AuVSe3 (P21/m) by r2SCAN+rVV10 → formation energy per atom -0.53 eV/atom
HfNi3O5 (P21/c) by r2SCAN+U → formation energy per atom -2.06 eV/atom
TaInTl2S5 (P21) by DFT-r2SCAN → formation energy per atom -0.80 eV/atom
Co2TaAs3 (P-6m2) by r2SCAN+rVV10 → formation energy per atom -0.33 eV/atom
Zr3O7 (P21/m) by r2SCAN+rVV10 → formation energy per atom -3.32 eV/atom
Al2ZnBaS5 (P21) by DFT-r2SCAN → formation energy per atom -1.51 eV/atom
GaFe3C (R-3m) by DFT-r2SCAN → formation energy per atom 0.03 eV/atom
NbTiF6 (P-1) by r2SCAN+U → formation energy per atom -3.34 eV/atom